{"compound": "Mg2SnGeP4", "space_group": "I-4", "method": "a calculation of effective masses (r2SCAN on HSE06's structure, without spin-orbit coupling)", "electron effective mass for density of states calculations [m₀]": 1.54, "hole DOS mass [m₀]": 0.73, "average hole effective mass [m₀]": 0.62, "smallest vertical gap to the next band up among states near the conduction band edge [eV]": 0.08, "smallest principal value of the conduction-band effective mass tensor [m₀]": 0.46, "m*e along the heaviest axis [m₀]": 0.65}
{"compound": "AgZnInSe₃", "space_group": "Cm", "method": "r2SCAN+rVV10, without spin-orbit coupling, at 300 K", "electron effective mass for density of states calculations [m₀]": 0.08, "hole DOS mass [m₀]": 2.17}
{"compound": "Ca₇W₄O₁₉", "space_group": "C2/m", "method": "a calculation of effective masses (r2SCAN on HSE06's structure, without spin-orbit coupling)", "electron effective mass for density of states calculations [m₀]": 2.40, "hole DOS mass [m₀]": 6.15, "average hole effective mass [m₀]": 6.74, "smallest vertical gap to the next band up among states near the conduction band edge [eV]": 0.03, "smallest principal value of the conduction-band effective mass tensor [m₀]": 0.49, "m*e along the heaviest axis [m₀]": 9.96}
{"compound": "xenotime-type scandium orthophosphate", "method": "a calculation of effective masses (r2SCAN on HSE06's structure, without spin-orbit coupling)", "electron effective mass for density of states calculations [m₀]": 17.80, "hole DOS mass [m₀]": 3.95, "average hole effective mass [m₀]": 2.60, "smallest vertical gap to the next band up among states near the conduction band edge [eV]": 0.00, "smallest principal value of the conduction-band effective mass tensor [m₀]": 3.18, "m*e along the heaviest axis [m₀]": 23.43}
{"compound": "Cs₂PtI₄", "space_group": "P4/mmm", "method": "r2SCAN+rVV10", "electron effective mass for density of states calculations [m₀]": 1.07, "hole DOS mass [m₀]": 6.91, "smallest vertical gap to the next band up among states near the conduction band edge [eV]": 2.89, "smallest principal value of the conduction-band effective mass tensor [m₀]": 0.46, "m*e along the heaviest axis [m₀]": 7.11, "absolute CBM offset between spin channels [eV]": 0.00}
{"compound": "AlSb", "space_group": "F-43m", "measured": "hole mass = 0.4 m_e (zincblende, 300 K), electron mass = 0.3 m_e (optical)", "method": "a calculation of effective masses (r2SCAN on HSE06's structure, without spin-orbit coupling)", "electron effective mass for density of states calculations [m₀]": 1.37, "hole DOS mass [m₀]": 1.39, "average hole effective mass [m₀]": 0.39, "smallest vertical gap to the next band up among states near the conduction band edge [eV]": 0.21, "smallest principal value of the conduction-band effective mass tensor [m₀]": 0.35, "m*e along the heaviest axis [m₀]": 0.35}
{"compound": "GaAlO3", "space_group": "Pna21", "method": "a calculation of effective masses (r2SCAN on HSE06's structure, without spin-orbit coupling)", "electron effective mass for density of states calculations [m₀]": 0.34, "hole DOS mass [m₀]": 12.80, "average hole effective mass [m₀]": 12.09, "smallest vertical gap to the next band up among states near the conduction band edge [eV]": 2.16, "smallest principal value of the conduction-band effective mass tensor [m₀]": 0.34, "m*e along the heaviest axis [m₀]": 0.34}
{"compound": "SrCdS₂", "space_group": "Pnma", "method": "DFT (r2SCAN)", "electron effective mass for density of states calculations [m₀]": 0.30, "hole DOS mass [m₀]": 3.81, "smallest vertical gap to the next band up among states near the conduction band edge [eV]": 0.26, "smallest principal value of the conduction-band effective mass tensor [m₀]": 0.27, "m*e along the heaviest axis [m₀]": 0.42, "absolute CBM offset between spin channels [eV]": 0.00}
{"compound": "CsTlSiSe₃", "space_group": "C2/m", "method": "r2SCAN+rVV10", "electron effective mass for density of states calculations [m₀]": 1.43, "hole DOS mass [m₀]": 3.33, "smallest vertical gap to the next band up among states near the conduction band edge [eV]": 0.86, "smallest principal value of the conduction-band effective mass tensor [m₀]": 0.77, "m*e along the heaviest axis [m₀]": 1.46, "absolute CBM offset between spin channels [eV]": 0.00}
{"compound": "SrBi₂O₆", "space_group": "P-31m", "method": "DFT (r2SCAN)", "electron effective mass for density of states calculations [m₀]": 0.43, "hole DOS mass [m₀]": 8.60, "smallest vertical gap to the next band up among states near the conduction band edge [eV]": 2.16, "smallest principal value of the conduction-band effective mass tensor [m₀]": 0.40, "m*e along the heaviest axis [m₀]": 0.55, "absolute CBM offset between spin channels [eV]": 0.00}
{"compound": "SrTi4O9", "space_group": "Pmmn", "method": "DFT (r2SCAN)", "electron effective mass for density of states calculations [m₀]": 8.04, "hole DOS mass [m₀]": 11.64, "smallest vertical gap to the next band up among states near the conduction band edge [eV]": 0.00, "smallest principal value of the conduction-band effective mass tensor [m₀]": 1.42, "m*e along the heaviest axis [m₀]": 39.03, "absolute CBM offset between spin channels [eV]": 0.00}
{"compound": "Tl3IrCl6", "space_group": "P21/c", "method": "r2SCAN+rVV10", "electron effective mass for density of states calculations [m₀]": 0.78, "hole DOS mass [m₀]": 3.07, "smallest vertical gap to the next band up among states near the conduction band edge [eV]": 0.11, "smallest principal value of the conduction-band effective mass tensor [m₀]": 0.52, "m*e along the heaviest axis [m₀]": 1.50, "absolute CBM offset between spin channels [eV]": 0.00}
{"compound": "Zn₄TeS₃", "space_group": "P-43m", "method": "a calculation of effective masses (r2SCAN on HSE06's structure, without spin-orbit coupling)", "electron effective mass for density of states calculations [m₀]": 0.20, "hole DOS mass [m₀]": 2.04, "average hole effective mass [m₀]": 0.73, "smallest vertical gap to the next band up among states near the conduction band edge [eV]": 1.68, "smallest principal value of the conduction-band effective mass tensor [m₀]": 0.20, "m*e along the heaviest axis [m₀]": 0.20}
{"compound": "ZrTaO4", "space_group": "C2/m", "method": "a calculation of effective masses (r2SCAN on HSE06's structure, without spin-orbit coupling)", "electron effective mass for density of states calculations [m₀]": 2.89, "hole DOS mass [m₀]": 4.85, "average hole effective mass [m₀]": 1.38, "smallest vertical gap to the next band up among states near the conduction band edge [eV]": 0.00, "smallest principal value of the conduction-band effective mass tensor [m₀]": 0.93, "m*e along the heaviest axis [m₀]": 1.50}
{"compound": "HfSnO₄", "space_group": "Cmmm", "method": "r2SCAN+rVV10", "electron effective mass for density of states calculations [m₀]": 0.37, "hole DOS mass [m₀]": 1.76, "smallest vertical gap to the next band up among states near the conduction band edge [eV]": 1.92, "smallest principal value of the conduction-band effective mass tensor [m₀]": 0.34, "m*e along the heaviest axis [m₀]": 0.43, "absolute CBM offset between spin channels [eV]": 0.00}
{"compound": "hexagonal gallium(III) phosphide", "measured": "GaP (F-43m): hole mass = 0.5 m_e (298 K), electron mass = 0.254 m_e", "method": "a calculation of effective masses (r2SCAN on HSE06's structure, without spin-orbit coupling)", "electron effective mass for density of states calculations [m₀]": 0.44, "hole DOS mass [m₀]": 0.99, "average hole effective mass [m₀]": 0.62, "smallest vertical gap to the next band up among states near the conduction band edge [eV]": 0.38, "smallest principal value of the conduction-band effective mass tensor [m₀]": 0.19, "m*e along the heaviest axis [m₀]": 0.55}
{"compound": "Hf₂ZrN₄", "space_group": "Cmcm", "method": "a calculation of effective masses (r2SCAN on HSE06's structure, without spin-orbit coupling)", "electron effective mass for density of states calculations [m₀]": 0.62, "hole DOS mass [m₀]": 1.40, "average hole effective mass [m₀]": 0.91, "smallest vertical gap to the next band up among states near the conduction band edge [eV]": 0.70, "smallest principal value of the conduction-band effective mass tensor [m₀]": 0.32, "m*e along the heaviest axis [m₀]": 0.53}
{"compound": "Ba₅In₄Sb₆", "space_group": "Pmmn", "method": "r2SCAN+rVV10", "electron effective mass for density of states calculations [m₀]": 0.91, "hole DOS mass [m₀]": 0.49, "smallest vertical gap to the next band up among states near the conduction band edge [eV]": 0.00, "smallest principal value of the conduction-band effective mass tensor [m₀]": 0.33, "m*e along the heaviest axis [m₀]": 1.01, "absolute CBM offset between spin channels [eV]": 0.00}
{"compound": "calcite-type indium orthoborate", "method": "r2SCAN+rVV10", "electron effective mass for density of states calculations [m₀]": 0.46, "hole DOS mass [m₀]": 6.30, "smallest vertical gap to the next band up among states near the conduction band edge [eV]": 3.39, "smallest principal value of the conduction-band effective mass tensor [m₀]": 0.39, "m*e along the heaviest axis [m₀]": 0.64, "absolute CBM offset between spin channels [eV]": 0.00}
{"compound": "2H-tin(IV) sulfide", "space_group": "P-3m1", "method": "r2SCAN+rVV10", "electron effective mass for density of states calculations [m₀]": 1.73, "hole DOS mass [m₀]": 5.68, "smallest vertical gap to the next band up among states near the conduction band edge [eV]": 3.21, "smallest principal value of the conduction-band effective mass tensor [m₀]": 0.37, "m*e along the heaviest axis [m₀]": 0.93, "absolute CBM offset between spin channels [eV]": 0.00}
{"compound": "hafnium molybdate", "space_group": "P-3m1", "method": "r2SCAN+rVV10", "electron effective mass for density of states calculations [m₀]": 2.46, "hole DOS mass [m₀]": 12.18, "smallest vertical gap to the next band up among states near the conduction band edge [eV]": 0.00, "smallest principal value of the conduction-band effective mass tensor [m₀]": 0.74, "m*e along the heaviest axis [m₀]": 10.41, "absolute CBM offset between spin channels [eV]": 0.00}
{"compound": "CaMoN3", "space_group": "C2/m", "method": "DFT (r2SCAN)", "electron effective mass for density of states calculations [m₀]": 5.75, "hole DOS mass [m₀]": 11.71, "smallest vertical gap to the next band up among states near the conduction band edge [eV]": 0.63, "smallest principal value of the conduction-band effective mass tensor [m₀]": 2.06, "m*e along the heaviest axis [m₀]": 6.78, "absolute CBM offset between spin channels [eV]": 0.00}
{"compound": "KInAl2Te4", "space_group": "I422", "method": "a calculation of effective masses (r2SCAN on HSE06's structure, without spin-orbit coupling)", "electron effective mass for density of states calculations [m₀]": 1.56, "hole DOS mass [m₀]": 6.51, "average hole effective mass [m₀]": 1.51, "smallest vertical gap to the next band up among states near the conduction band edge [eV]": 0.31, "smallest principal value of the conduction-band effective mass tensor [m₀]": 0.27, "m*e along the heaviest axis [m₀]": 0.78}
{"compound": "WAs₁₄O₂₄", "space_group": "P1", "method": "a calculation of effective masses (r2SCAN on HSE06's structure, without spin-orbit coupling)", "electron effective mass for density of states calculations [m₀]": 4.34, "hole DOS mass [m₀]": 19.39, "smallest vertical gap to the next band up among states near the conduction band edge [eV]": 0.16, "smallest principal value of the conduction-band effective mass tensor [m₀]": 4.12, "m*e along the heaviest axis [m₀]": 15.83, "absolute CBM offset between spin channels [eV]": 0.00}